Within DFT-r2SCAN, diffusion of the interstitial Cu along the Σ3 (111)[1-10] symmetric tilt grain boundary in rock-salt TiN (remark: not checked against measurements) is found to have an E_segr vs the same defect in bulk TiN (<0 = bound) of -0.15 eV.